DFT results

Ca<sub>2</sub>Pd<sub>3</sub>ZnAs<sub>4</sub> (P-4m2) by DFT (r2SCAN) => interband imaginary permittivity ε″ at 0.5 eV 63, interband imaginary permittivity ε″ at 0.75 eV 40, interband imaginary permittivity ε″ at 1 eV 22, interband imaginary permittivity ε″ at 1.25 eV 20, interband imaginary permittivity ε″ at 1.5 eV 15, interband imaginary permittivity ε″ at 2 eV 7.1
Sc<sub>2</sub>ZrNi<sub>2</sub> (P4/mbm) by DFT (r2SCAN) => interband imaginary permittivity ε″ at 3 eV 15, interband imaginary permittivity ε″ at 5 eV 6.7
La6Ge3SeS2 (C2/m) by r2SCAN+rVV10 => interband imaginary permittivity ε″ at 3 eV 7.6, interband imaginary permittivity ε″ at 5 eV 7.3
La<sub>2</sub>Au<sub>3</sub>Al<sub>4</sub>Sn (P-4m2) by DFT (r2SCAN) => interband imaginary permittivity ε″ at 0.5 eV 57, interband imaginary permittivity ε″ at 0.75 eV 32, interband imaginary permittivity ε″ at 1 eV 26, interband imaginary permittivity ε″ at 1.25 eV 18, interband imaginary permittivity ε″ at 1.5 eV 17, interband imaginary permittivity ε″ at 2 eV 20
RbCd4As2P (R-3m) by r2SCAN+rVV10 => interband imaginary permittivity ε″ at 3 eV 13, interband imaginary permittivity ε″ at 5 eV 7.9
Pd<sub>3</sub>Sb (I4/mmm) by DFT (r2SCAN) => interband imaginary permittivity ε″ at 3 eV 10, interband imaginary permittivity ε″ at 5 eV 7.4
TaVB<sub>3</sub> (Cmcm) by DFT (r2SCAN) => interband imaginary permittivity ε″ at 0.5 eV 87, interband imaginary permittivity ε″ at 0.75 eV 60, interband imaginary permittivity ε″ at 1 eV 51, interband imaginary permittivity ε″ at 1.25 eV 34, interband imaginary permittivity ε″ at 1.5 eV 27, interband imaginary permittivity ε″ at 2 eV 22
Zr<sub>6</sub>PtGa (Pm-3) by DFT (r2SCAN) => interband imaginary permittivity ε″ at 3 eV 11, interband imaginary permittivity ε″ at 5 eV 8.1
NiIrTe4 (P2/m) by r2SCAN+rVV10 => interband imaginary permittivity ε″ at 3 eV 11, interband imaginary permittivity ε″ at 5 eV 7.3
SrCa<sub>2</sub>F (Fd-3m) by r2SCAN+rVV10 => interband imaginary permittivity ε″ at 0.5 eV 109, interband imaginary permittivity ε″ at 0.75 eV 24, interband imaginary permittivity ε″ at 1 eV 8.0, interband imaginary permittivity ε″ at 1.25 eV 4.0, interband imaginary permittivity ε″ at 1.5 eV 3.8, interband imaginary permittivity ε″ at 2 eV 4.5
YbOs<sub>2</sub>P<sub>2</sub> (I4/mmm) by DFT (r2SCAN) => interband imaginary permittivity ε″ at 3 eV 12, interband imaginary permittivity ε″ at 5 eV 9.8
CeHf<sub>3</sub>N<sub>4</sub> (R-3m) by DFT (r2SCAN) => interband imaginary permittivity ε″ at 0.5 eV 105, interband imaginary permittivity ε″ at 0.75 eV 33, interband imaginary permittivity ε″ at 1 eV 24, interband imaginary permittivity ε″ at 1.25 eV 17, interband imaginary permittivity ε″ at 1.5 eV 17, interband imaginary permittivity ε″ at 2 eV 8.3
La<sub>2</sub>AgGa (Fm-3m) by DFT (r2SCAN) => interband imaginary permittivity ε″ at 0.5 eV 35, interband imaginary permittivity ε″ at 0.75 eV 66, interband imaginary permittivity ε″ at 1 eV 41, interband imaginary permittivity ε″ at 1.25 eV 28, interband imaginary permittivity ε″ at 1.5 eV 25, interband imaginary permittivity ε″ at 2 eV 19
CaLa<sub>2</sub>Au<sub>2</sub> (P4/mbm) by DFT (r2SCAN) => interband imaginary permittivity ε″ at 3 eV 4.0, interband imaginary permittivity ε″ at 5 eV 6.8
Ca<sub>3</sub>Pt<sub>2</sub>Ge<sub>4</sub> (C2/m) by DFT (r2SCAN) => interband imaginary permittivity ε″ at 0.5 eV 29, interband imaginary permittivity ε″ at 0.75 eV 30, interband imaginary permittivity ε″ at 1 eV 28, interband imaginary permittivity ε″ at 1.25 eV 29, interband imaginary permittivity ε″ at 1.5 eV 23, interband imaginary permittivity ε″ at 2 eV 15
SrAu<sub>3</sub>Ga (P6<sub>3</sub>/mmc) by DFT (r2SCAN) => interband imaginary permittivity ε″ at 3 eV 7.6, interband imaginary permittivity ε″ at 5 eV 4.4
CrAs (chromium monoarsenide) (P6<sub>3</sub>/mmc) by DFT (r2SCAN) => interband imaginary permittivity ε″ at 0.5 eV 22, interband imaginary permittivity ε″ at 0.75 eV 33, interband imaginary permittivity ε″ at 1 eV 19, interband imaginary permittivity ε″ at 1.25 eV 14, interband imaginary permittivity ε″ at 1.5 eV 11, interband imaginary permittivity ε″ at 2 eV 12
IrSi4P4 (P1) by DFT (r2SCAN) => interband imaginary permittivity ε″ at 0.5 eV 46, interband imaginary permittivity ε″ at 0.75 eV 19, interband imaginary permittivity ε″ at 1 eV 9.0, interband imaginary permittivity ε″ at 1.25 eV 5.9, interband imaginary permittivity ε″ at 1.5 eV 4.0, interband imaginary permittivity ε″ at 2 eV 1.8
Zr<sub>2</sub>NiAl<sub>3</sub> (R-3m) by DFT (r2SCAN) => interband imaginary permittivity ε″ at 3 eV 15, interband imaginary permittivity ε″ at 5 eV 9.9
PtAl<sub>4</sub>B (I4<sub>1</sub>/amd) by DFT (r2SCAN) => interband imaginary permittivity ε″ at 3 eV 19, interband imaginary permittivity ε″ at 5 eV 11
YPt<sub>2</sub>Ga<sub>3</sub> (P6/mmm) by DFT (r2SCAN) => interband imaginary permittivity ε″ at 3 eV 10, interband imaginary permittivity ε″ at 5 eV 9.7
PtSnS<sub>3</sub> (Pnma) by r2SCAN+rVV10 => interband imaginary permittivity ε″ at 3 eV 15, interband imaginary permittivity ε″ at 5 eV 7.7
Hf<sub>3</sub>In (I4/mmm) by DFT (r2SCAN) => interband imaginary permittivity ε″ at 0.5 eV 45, interband imaginary permittivity ε″ at 0.75 eV 47, interband imaginary permittivity ε″ at 1 eV 39, interband imaginary permittivity ε″ at 1.25 eV 31, interband imaginary permittivity ε″ at 1.5 eV 28, interband imaginary permittivity ε″ at 2 eV 20
Y<sub>6</sub>InGa<sub>2</sub> (Immm) by DFT (r2SCAN) => interband imaginary permittivity ε″ at 0.5 eV 36, interband imaginary permittivity ε″ at 0.75 eV 38, interband imaginary permittivity ε″ at 1 eV 35, interband imaginary permittivity ε″ at 1.25 eV 33, interband imaginary permittivity ε″ at 1.5 eV 25, interband imaginary permittivity ε″ at 2 eV 15
TiMnRhIr (F-43m) by DFT (r2SCAN) => interband imaginary permittivity ε″ at 0.5 eV 48, interband imaginary permittivity ε″ at 0.75 eV 45, interband imaginary permittivity ε″ at 1 eV 43, interband imaginary permittivity ε″ at 1.25 eV 32, interband imaginary permittivity ε″ at 1.5 eV 33, interband imaginary permittivity ε″ at 2 eV 22
Y<sub>2</sub>PdGa<sub>7</sub> (P4mm) by DFT (r2SCAN) => interband imaginary permittivity ε″ at 0.5 eV 67, interband imaginary permittivity ε″ at 0.75 eV 56, interband imaginary permittivity ε″ at 1 eV 43, interband imaginary permittivity ε″ at 1.25 eV 47, interband imaginary permittivity ε″ at 1.5 eV 40, interband imaginary permittivity ε″ at 2 eV 33
NiPt (I4<sub>1</sub>/amd) by DFT (r2SCAN) => interband imaginary permittivity ε″ at 3 eV 12, interband imaginary permittivity ε″ at 5 eV 5.3
Ca5YS6 (C2/m) by DFT (r2SCAN) => interband imaginary permittivity ε″ at 3 eV 0.09, interband imaginary permittivity ε″ at 5 eV 3.9
Ti2AgAl (P4/mmm) by DFT (r2SCAN) => interband imaginary permittivity ε″ at 0.5 eV 49, interband imaginary permittivity ε″ at 0.75 eV 35, interband imaginary permittivity ε″ at 1 eV 26, interband imaginary permittivity ε″ at 1.25 eV 20, interband imaginary permittivity ε″ at 1.5 eV 17, interband imaginary permittivity ε″ at 2 eV 16
Y2PtGe6 (Amm2) by DFT (r2SCAN) => interband imaginary permittivity ε″ at 3 eV 16, interband imaginary permittivity ε″ at 5 eV 8.3
Ti<sub>2</sub>Ge (P-62m) by DFT (r2SCAN) => interband imaginary permittivity ε″ at 0.5 eV 44, interband imaginary permittivity ε″ at 0.75 eV 26, interband imaginary permittivity ε″ at 1 eV 33, interband imaginary permittivity ε″ at 1.25 eV 40, interband imaginary permittivity ε″ at 1.5 eV 34, interband imaginary permittivity ε″ at 2 eV 15
TiAs (titanium monoarsenide) (P6<sub>3</sub>/mmc) by DFT (r2SCAN) => interband imaginary permittivity ε″ at 0.5 eV 48, interband imaginary permittivity ε″ at 0.75 eV 40, interband imaginary permittivity ε″ at 1 eV 34, interband imaginary permittivity ε″ at 1.25 eV 33, interband imaginary permittivity ε″ at 1.5 eV 22, interband imaginary permittivity ε″ at 2 eV 16